Calculated properties

With rev-vdW-DF2, we obtain for the reaction Ir(C2H4)2(Cp)* + H* → Ir(C2H4)2* + CpH* on Ir(100) (remark: this method missed its lab check; only an estimate, as no saddle converged) an activation energy relative to the separately adsorbed reactants of 0.40 eV.